Simulation summary

Calculations on the fourth intermediate in the aqueous cleavage of the Si-N bond of SiF3-N(SiH3)2 (a cluster model of silicon nitride) by HF with acetic acid (3 further explicit waters, etchant at 1 mol/L, its parts already together, associative path; at this point: adduct) with B3LYP-D4/C-PCM yield a Si-N distance (bond to the leaving group) of 2.022 Å, a Si-O distance (new bond) of 1.756 Å and an angle between the new bond and the bond to the leaving group of 88 degrees.

With B3LYP-D4/C-PCM, we obtain for the first transition state in the aqueous cleavage of the Si-N bond of Si(NH2)2F-NHSiH3 (a cluster model of silicon nitride) by F⁻ with NH4⁺ (3 further explicit waters, etchant at 1 mol/L, its parts already together, associative path; at this point: Si-F forms) a Si-N distance (bond to the leaving group) of 1.720 Å, a magnitude of the imaginary frequency of 97 cm-1, a Si-F distance (forming bond) of 2.474 Å and an angle between the forming bond and the bond to the leaving group of 80 degrees.

With B3LYP-D4/C-PCM, we obtain for the second intermediate in the aqueous cleavage of the Si-N bond of Si(NH2)(OH)2-NH2 (a cluster model of silicon nitride) by acid hydrolysis with H3O⁺ (3 further explicit waters, etchant at 1 mol/L, associative path; at this point: adduct) a Si-N distance (bond to the leaving group) of 1.987 Å.

Calculations on the second transition state in the aqueous cleavage of the Si-N bond of Si(OH)2-NH in the ring Si(OH)2NH(SiH2NH)2 (a cluster model of silicon nitride) by H3PO4 (3 further explicit waters, etchant at 1 mol/L, associative path; at this point: H transfer) with B3LYP-D4/C-PCM yield a Si-N distance (bond to the leaving group) of 2.050 Å and a magnitude of the imaginary frequency of 864 cm-1.

Calculations on the fourth transition state in the aqueous cleavage of the Si-N bond of Si(NHSiH3)(NH2)2-NHSiH3 (a cluster model of silicon nitride) by HF (3 further explicit waters, etchant at 1 mol/L, associative path; at this point: Si-N breaks) with B3LYP-D4/C-PCM yield a Si-N distance (bond to the leaving group) of 2.621 Å and a magnitude of the imaginary frequency of 91 cm-1.

With B3LYP-D4/C-PCM, we obtain for the third transition state in the aqueous cleavage of the Si-N bond of Si(NH2)(OH)2-NH2 (a cluster model of silicon nitride) by HF with H3O⁺ (3 further explicit waters, etchant at 1 mol/L, its parts already together, associative path; at this point: Si-F forms and 3 H transfers) a Si-N distance (bond to the leaving group) of 1.942 Å, a magnitude of the imaginary frequency of 188 cm-1, a Si-F distance (forming bond) of 2.315 Å and an angle between the forming bond and the bond to the leaving group of 81 degrees.

With B3LYP-D4/C-PCM, we obtain for the second transition state in the aqueous cleavage of the Si-N bond of Si(OPO(OH)2)(OH)2-NHSiH3 (a cluster model of nitride in phosphoric acid) by acid hydrolysis with H3O⁺ (3 further explicit waters, etchant at 1 mol/L, associative path; at this point: H transfer) a Si-N distance (bond to the leaving group) of 1.960 Å and a magnitude of the imaginary frequency of 628 cm-1.

With B3LYP-D4/C-PCM, we obtain for the first transition state in the aqueous cleavage of the Si-N bond of Si(OH)3-NH2 (a cluster model of silicon nitride) by water (helped by H2PO4⁻) (3 further explicit waters, etchant at 1 mol/L, associative path; at this point: Si-O forms and 2 H transfers) a Si-N distance (bond to the leaving group) of 1.940 Å, a magnitude of the imaginary frequency of 589 cm-1, a Si-O distance (forming bond) of 1.985 Å and an angle between the forming bond and the bond to the leaving group of 175 degrees.